Computed values

1. amorphous SiO2 with 4.1 OH per nm², reaction O-H* + Ti(NMe2)4 → O-Ti(NMe2)3* + HNMe2 (Ti(NMe2)4 = tetrakis(dimethylamido)titanium) at a full inhibitor layer of acetic acid (bound by AcOH + OH* → C2H3O2* + H2O; 3.4 per nm²), less one molecule per cell,, 1.45 nm² cell, gas at 10 Pa: transition-state theory on optB88-vdW//r²SCAN+rVV10 (remark: not checked against measurements; from a constrained structure, not a true saddle; one patch of a glass that a learned potential made; the separated products may be too high; the slab has a lower form; with estimated vibrations) common logarithm of the net per-site reaction rate in s⁻¹ at 150 °C, competition from other reactions ignored 4.2, common logarithm of the net per-site reaction rate in s⁻¹ at 250 °C, competition from other reactions ignored 4.1, common logarithm of the net per-site reaction rate in s⁻¹ at 350 °C, competition from other reactions ignored 3.3